Q: What does transition-state theory on r2SCAN+rVV10 give for the etch step (*O)3SiF + HF(g) → (*O)2SiF2 + *OH (HF breaking the Si-O back bond, with a neighbouring group of the surface as the proton's relay) on amorphous SiO2 with a free OH density of 1.4 nm⁻² (at the silicon atom that originally has one 1.58 Å Si-F bond and 1.63, 1.63 and 1.65 Å Si-O bonds, losing the 1.63 Å bond, 1.45 nm² per cell) (remark: this method missed its lab check on barriers; one patch of a glass that a learned potential made; one site of one small amorphous model; other bonds change too; the surface is metastable, as it has a lower form)?
A: The log₁₀ of the surface reaction rate constant k (s⁻¹) from the adsorbed state at 25 °C is -14.2 and the log₁₀ of the surface reaction rate constant k (s⁻¹) from the adsorbed state at 250 °C is -2.4.

Task: estimate the transition-state theory on HSE06-D3(BJ)//r2SCAN+rVV10 with a CCSD(T) cluster correction result for the reaction N-H* + GeMe4 → N-GeMe3* + CH4 (first ligand exchange) on β-Si3N4(0001) surface with 6.0 NH2/nm² and 6.0 NH/nm² (1.50 nm² surface cell) (remark: r2SCAN+rVV10 missed its lab check on barriers).
Answer: log10 k for the surface reaction of the adsorbed reactant (k in s⁻¹, 100 °C) -21.9, log10 k for the surface reaction of the adsorbed reactant (k in s⁻¹, 200 °C) -14.7, log10 k for the surface reaction of the adsorbed reactant (k in s⁻¹, 300 °C) -10.0 and log10 k for the surface reaction of the adsorbed reactant (k in s⁻¹, 400 °C) -6.8